Simulation summary

- BiRh$_{2}$Ti$_{2}$As [No. 115]: r2SCAN+D3(BJ) (remark: without LO-TO splitting) highest zone-center phonon frequency 292 cm⁻¹
- Ba2AgAuSb2 [P-6m2]: PET-OMat-S (machine-learned potential) lowest optical phonon at the zone centre (negative if imaginary) 43.40 cm⁻¹
- Ga$_{4}$InAs$_{4}$Sb [No. 44]: B3LYP calculated band gap 0.83 eV
- ordered NaBr$_{0.25}$Cl$_{0.75}$ [No. 221]: RPA@r2SCAN formation energy -2.09 eV per atom
- YZr2Cu [P4mm]: DFT (PBEsol) (remark: doubtful) Drude plasma energy (along c) 2.783 eV
- TaAgTe$_{3}$ [No. 63]: PET-OMat-S (machine-learned potential) bulk modulus 49 GPa
- CuNiC$_{4}$N$_{4}$ [No. 63]: r2SCAN+D3(BJ) largest spin moment on one atom 0.707 μB
- RuBaP [No. 129]: GAM formation energy -0.68 eV per atom
- HgSn$_{2}$Pb$_{2}$S$_{5}$ [No. 8], -0.75% biaxial strain in the (010) plane: r2SCAN meta-GGA lowest optical phonon at the zone centre (negative if imaginary) 25.72 cm⁻¹
- BaZn2Al3 [P6/mmm]: DFT (PBEsol) density of states within about 0.2 eV of the Fermi level 0.422 states/eV per atom, shear modulus (Hill average) 38.79 GPa, Young's modulus (Hill average) 95.84 GPa, elastic constant C11 101.3 GPa, elastic constant C12 28.38 GPa, elastic constant C13 43.07 GPa
- Ti$_{2}$Tl$_{2}$O$_{7}$ [No. 12]: N12 (remark: doubtful: it includes the strain energy of another functional's geometry) formation energy -1.90 eV per atom
- InCuI$_{4}$ [No. 82]: PET-OMat-S+D3(BJ) (machine-learned potential) formation energy -0.66 eV per atom
- CaKI$_{2}$Br [No. 1], +3% biaxial strain in the (001) plane: GW (G0W0@r2SCAN) calculated smallest direct gap 6.274 eV
- Ti$_{6}$O [No. 162], -1% uniaxial strain along [11-20]: CHGNet 0.3.0 (machine-learned potential) lowest optical phonon at the zone centre (negative if imaginary) -112.9 cm⁻¹
- GaIn$_{2}$Ni$_{3}$Co$_{3}$Hf$_{3}$ [No. 44]: r2SCAN meta-GGA (remark: doubtful: the cells may be in different spin or electronic states, so their differences needn't come from the stated change) energy of mixing from HfCoNiIn and HfCoNiGa in the F-43m structure -21.13 meV/atom
- Ni$_{2}$FeMn$_{3}$ [No. 123], -1.5% biaxial strain in the (110) plane: r2SCAN meta-GGA density of states within about 0.2 eV of the Fermi level 0.479 states/eV per atom, spin polarisation near the Fermi level -48.10 %, largest spin moment on one atom 3.705 μB, energy relative to the unstrained cell 30.71 meV/atom, mean in-plane stress, positive in tension -10.68 GPa